Simulation summary

| compound | space group | functional | result |
|---|---|---|---|
| NaCd2GaSe4 | I-42m | DFT (PBEsol) | average electron effective mass 0.12 m_0 |
| SrCaNb2N2O4 | I4mm | SevenNet-l3i5 (machine-learned potential) | volume per atom 14.4 Å^3/atom |